Calculated properties

interstitial nitrogen at the Σ3 (112)[1$\bar{1}$0] symmetric tilt GB in RuAl (CsCl structure type), most stable interstitial site, one solute atom per 0.87 nm²
functional: DFT-r2SCAN
remark: not checked against measurements; the host has moments that may be an artifact
segregation energy from an interstitial site in bulk RuAl (negative if bound): -1.01 eV